| Formula | Space group | Case | Functional | Remark | Formation energy E_f [eV] |
|---|---|---|---|---|---|
| PdGeSe4 | - | neutral palladium vacancy defect (Vac_Pd) in a sheet, 36-atom host supercell, chemical potentials taken from the elemental phases | HSE06 | doubtful: it includes the strain energy of another functional's geometry | 5.44 |
| LaPt4Zn6 | P-6m2 | neutral Pt vacancy (10-fold site), 33-atom cell, from the pure elements | r2SCAN+SOC | doubtful: it includes the strain energy of another functional's geometry | 2.03 |
| Ba2Ag6As5 | I4/mmm, No. 139 | neutral silver vacancy defect (Vac_Ag) (4-fold site), 26-atom host supercell, chemical potentials taken from the elemental phases | r2SCAN+SOC | doubtful: it includes the strain energy of another functional's geometry | 0.16 |
| La2Ir3PtSn4 | P-4m2, No. 115 | neutral iridium vacancy defect (Vac_Ir) (5-fold site), 30-atom host supercell, chemical potentials taken from the elemental phases | HSE06 | doubtful: it includes the strain energy of another functional's geometry | 1.21 |
| AuCuSn2 | P-3m1, No. 164 | neutral tin vacancy defect (Vac_Sn) (next to 6 Au), 36-atom host supercell, chemical potentials taken from the elemental phases | HSE06 | doubtful: it includes the strain energy of another functional's geometry | 1.01 |
| ordered MnFeCoGa0.5Al0.5 | P-4m2, No. 115 | neutral cobalt vacancy defect (Vac_Co), 32-atom host supercell, chemical potentials taken from the elemental phases | optPBE-vdW | doubtful: it includes the strain energy of another functional's geometry | 0.94 |
| Ru2PtNiAl4 | R-3m | neutral H interstitial, 32-atom cell, from the pure elements | HSE06 | doubtful: it includes the strain energy of another functional's geometry | 0.96 |
| Y2Ir4CuP3 | P-4m2, No. 115 | neutral copper vacancy defect (Vac_Cu), 40-atom host supercell, chemical potentials taken from the elemental phases | vdW-DF-cx | doubtful: it includes the strain energy of another functional's geometry | -0.33 |
| InSeS | P21/c, No. 14 | neutral oxygen in an interstitial position (O_i), 24-atom host supercell, chemical potentials taken from the elemental phases | rev-vdW-DF2 | doubtful: it includes the strain energy of another functional's geometry | -0.92 |
| InAuAs2 | C2/m | neutral Au vacancy, 36-atom cell, from the pure elements | HSE06 | doubtful: it includes the strain energy of another functional's geometry | 1.19 |
| Sr2PtAuN | P4/mmm, No. 123 | neutral strontium vacancy defect (Vac_Sr), 30-atom host supercell, chemical potentials taken from the elemental phases | vdW-DF3-opt1 | doubtful: it includes the strain energy of another functional's geometry | 2.91 |
| SrGa4O7 | Pmn21 | neutral Sr interstitial, 48-atom cell, from the pure elements | WC | doubtful: it includes the strain energy of another functional's geometry | -0.72 |
| AgCu3Zn4 | P4/mmm, No. 123 | neutral zinc on the copper site (Zn_Cu) (site 3 of 3), 32-atom host supercell, chemical potentials taken from the elemental phases | r2SCAN+SOC | doubtful: it includes the strain energy of another functional's geometry | 0.21 |
| Ti12NiAl3 | P4/mmm, No. 123 | neutral aluminum vacancy defect (Vac_Al) (site 2 of 2), 32-atom host supercell, chemical potentials taken from the elemental phases | PBEsol | - | 2.83 |
| Ru2Co3NiAl6 | Pmmm, No. 47 | neutral nickel on the ruthenium site (Ni_Ru), 24-atom host supercell, chemical potentials taken from the elemental phases | HSE06 | doubtful: it includes the strain energy of another functional's geometry | 0.53 |
| In7As5Sb2 | I-4m2, No. 119 | neutral arsenic on the antimony site (As_Sb), 28-atom host supercell, chemical potentials taken from the elemental phases | LDA | doubtful: it includes the strain energy of another functional's geometry | -0.12 |